PET-OMAD-S (machine-learned potential) predicts that strontium gallium antimonide (SrGaSb) in P3m1 has an elastic constant C44 of 30.77 GPa, a Poisson's ratio (Hill average) of 0.278, a longitudinal speed of sound in a polycrystal of 3.423 km/s, a transverse speed of sound in a polycrystal of 1.898 km/s and an elastic Debye temperature of 206.2 K.
hybrid DFT (HSE06) gives greenockite (cadmium sulphide) (uniaxially strained by -1% along [0001]) a computed band gap of 2.25 eV. When unstrained CdS (hexagonal, P63mc) is measured, the band gap is 2.42 eV.
hybrid DFT (HSE06) gives the Mg-Zn-Cd-In compound Mg4Zn3CdIn4 in P-43m a volume of 23.0 Å³/atom.
r2SCAN+rVV10+SOC gives Na2PbGeSe4 in Cm a volume of 24.8 Å³/atom.
r2SCAN+D3(BJ) gives TaS2IBr in P-1 (remark: doubtful) a hole mass (harmonic mean over directions) of 1.702 m_e.
DFT-PBEsol gives titanium copper arsenide (Ti2CuAs4) in P-4m2 a lowest optical phonon at the zone centre (negative if imaginary) of 85.15 cm⁻¹, a resistivity from phonons at 300 K (in the basal plane) of 28.20 μΩ cm, a resistivity from phonons at 300 K (along c) of 86.89 μΩ cm, an electron-phonon coupling constant λ of 0.404 and an electrons' mean free path at 300 K of 6.489 nm.
WC predicts that lead tin cadmium selenide (Pb2SnCdSe4) in Pm has a hole mass (harmonic mean over directions) of 0.435 m_e.
BLYP gives B2AsP in P-4m2 (m/n superlattice, m = 1, n = 1) a volume of 13.3 Å³/atom.